Computed values

amorphous Al2O3 surface at a coverage of 7.2 OH per nm², surface O atom (bonded to H and 2 Al; donating an H bond to O; 3.0 Å below the adsorbate-free surface's top heavy atom) beside reacted F2 (split into 2 × F (on Al)), surface concentration Γ = 0.90 nm⁻² by PBEsol ΔSCF on r2SCAN+rVV10 geometries (remark: its lab check passed, but had no case like this; one small patch, and a learned potential made the glass; the surface is metastable, as it has a lower form; other products may be lower) → O 1s binding energy (referenced to the vacuum level of the adsorbate-free surface, calibrated to one measured line) 537.05 eV, oxygen 1s core-electron binding energy shift (ΔCEBE) from the same level in the substrate 1.01 eV
hydroxylated m-HfO2(-111) with terminal and bridging OH coverages of 2.3 and 2.3 nm⁻², surface O atom (bonded to H and Hf, and to Si of the adsorbate; 0.6 Å above the adsorbate-free surface's top heavy atom) beside reacted SiMe3Cl (split into C3H9Si (on O) and Cl (on Hf)), surface concentration Γ = 0.76 nm⁻² by r2SCAN ΔSCF on r2SCAN+rVV10 geometries (remark: its lab check passed, but had no case like this; other products may be lower) → O 1s binding energy (referenced to the vacuum level of the adsorbate-free surface, calibrated to one measured line) 538.20 eV, oxygen 1s core-electron binding energy shift (ΔCEBE) from the same level in the substrate 3.00 eV, initial-state O 1s chemical shift referenced to the substrate signal 1.56 eV, ΔBE_final(O 1s) vs. substrate peak 1.44 eV